{"formula": "NaSr17Cu18P18", "sg": "P-3m1, No. 164", "xc": "DFT-r2SCAN", "D_calc [g/cm³]": 4.80, "signed distance to the hull of all other phases (positive above) [meV per atom]": -4, "cohesive energy Ec [eV per atom]": 3.94, "DOS at the Fermi level [per eV per atom]": 0.09}
{"formula": "Sn24Ge7WTe32", "sg": "R3m", "xc": "r2SCAN+rVV10", "incompressibility [GPa]": 38}